DFT results

K4H2O (R-3m) by HSE06 => theoretical minimum direct band gap 3.59 eV, crystal density 1.67 g/cm³
hexagonal Fe2Mo3N6 (P6322, hexagonal) by r²SCAN => atomic volume 10.2 Å3/atom
orthorhombic PrMnO3 by r2SCAN+U (remark: 4f moments left out) => net spin moment 0.80 Bohr magnetons per atom
monoclinic La2(CN2)3 (C2/m, monoclinic) by r2SCAN, of the electrons alone => refractive index (RI) 2.049, optical birefringence 0.662
LiMnVF6 (P42nm) by r2SCAN+U => max. atomic moment 4.23 Bohr magnetons, J_s 0.00 T, energy of the lowest non-ferromagnetic order relative to the ferromagnetic state -4 meV per magnetic atom
monoclinic RbSrPd4Tl2 (C2/c, monoclinic) by r²SCAN => net spin moment 0.00 Bohr magnetons per atom
orthorhombic LuTaO4 (lutetium orthotantalate) (Pnc2, orthorhombic) by HSE06 => enthalpy of formation -3.32 eV per atom
CoSb2O6 (P42/mnm) by r2SCAN+U+rVV10 => enthalpy of formation -1.64 eV per atom
orthorhombic Sr2OI2 (Ibam, orthorhombic) by AFQMC on cohesion (with the RPA's size correction) => AFQMC cohesive energy 4.21 eV per atom, relative correlation contribution to the cohesive energy 31 %
tetragonal RbAuCl3 (I4/mmm, tetragonal) by HSE06 => theoretical minimum direct band gap 0.84 eV
rhombohedral Li15Sr2Ga2 (R-3m, rhombohedral) by GGA-PBEsol => net spin moment 0.00 Bohr magnetons per atom
orthorhombic Na4HgAs2 (I212121, orthorhombic) by r2SCAN+rVV10 => atomic volume 22.9 Å3/atom
tetragonal H2O2 (dihydrogen dioxide) (P41212, tetragonal) by r2SCAN+rVV10 => crystal density 1.94 g/cm³, energy above the convex hull of competing phases 257 meV/atom, E_coh 3.15 eV per atom [expt.: density = 1.6434 g/cm³ (solid, 268.7 K), cohesive energy = 2.9044 eV per atom (tetragonal, 0 K)]
rhombohedral In2P2O7 (R-3, rhombohedral) by r2SCAN+U => enthalpy of formation -2.16 eV per atom
tetragonal RbAlF4 (rubidium tetrafluoroaluminate) (P4/mbm, tetragonal) by r²SCAN => enthalpy of formation -3.65 eV per atom
rhombohedral Au3TaS4 (R3, rhombohedral) by r2SCAN+rVV10 => net spin moment 0.00 Bohr magnetons per atom